1. cubic AgCl6Cs2Ga(110) slab (space group No. 225), 14.3 Å thick film: vdW-DF3-opt2 calculated band gap 1.4 eV
2. tetragonal MgS2Zn(110) slab (space group No. 122), 3.9 Å thick film: r2SCAN+D4 calculated band gap 3.6 eV
3. rhombohedral AsGaIn3Sb3(11-20) slab (space group No. 160), 11.2 Å thick film: vdW-DF3-opt2 calculated band gap 0.4 eV
4. tetragonal Co2FeNi2(110) slab (space group No. 107), 5.2 Å thick film: hybrid DFT (HSE06) calculated band gap 0.0 eV